Compound & Case & Functional & Remark & Oxygen K-edge photoabsorption cross section at peak 1 of 3 [Mb] & O K-edge XANES peak height (absolute cross section, 2nd of 3 peaks) [Mb] & O K-edge XAS peak height (absolute cross section, 3rd of 3 peaks) [Mb] \\
\hline
amorphous InGaZnO4 of low density (5.53 g/cm³) & O atom (neighbours Ga at 1.83 Å (which has 4 O), Zn at 2.05 Å (5 O), Zn at 2.20 Å (5 O), In at 2.27 Å (6 O); 3.55 Å from the defect) at an O vacancy (charge +2; the missing O was bonded to 1 In, 2 Ga and 1 Zn; nearest metals In at 2.4 Å, Ga at 2.5 Å, Zn at 2.5 Å, Ga at 2.7 Å and Ga at 3.3 Å), 1 eV broadening, energy scale calibrated to ZnO's measured peak & r2SCAN with half a core hole & not checked against measurements; a learned potential made the glass & 1.19 & 0.92 & 0.67 \\